DFT results

WCaO4 (No. 141), N_O center, 1 in 24 by HSE06 (remark: doubtful: differences from other cells or methods may come from unequal k-meshes, smearings or other settings) -> largest local spin magnetic moment μ_spin 0.627 μB